DFT results

We ran PBE on MgZn3O4 (P-43m) and found that its harmonic average of the effective mass of holes over crystal directions is 0.623 m_0. We ran PBE on cubic Ga6Co7Er4 (Im-3m, no. 229) and found that its ΔHf is -0.37 eV/atom.